DFT results

[PET-MAD-S 1.6 (machine-learned potential)] TiZr5N6 (C2/m), neutral zirconium-site vacancy (site 3 of 3), 36-atom supercell, referenced to the pure elements: defect formation energy = 2.92 eV